{"compound": "isolated neutral C–V atom pair", "system": "lowest state found, referenced to the free atoms", "method": "scalar-relativistic ωB97M-V", "remark": "not checked against measurements", "interaction energy (0.1 Å apart) [eV]": 10057.3, "interaction energy (0.125 Å apart) [eV]": 7049.6, "interaction energy (0.15 Å apart) [eV]": 5183.9, "interaction energy (0.2 Å apart) [eV]": 3030.1, "interaction energy (0.25 Å apart) [eV]": 1888.2, "interaction energy (0.3 Å apart) [eV]": 1241.5}
{"compound": "O vacancy near the interface of amorphous Al2O3 on bixbyite In2O3(001)", "system": "1.9 Å into the amorphous Al2O3 from interface 2, at a site bonded to 3 Al, Fermi level at the VBM of bixbyite In2O3, against O2 molecules", "method": "HISS", "remark": "one site in one model; not checked against measurements", "formation energy (charge +1) [eV]": 1.85, "formation energy (charge 0) [eV]": 6.44}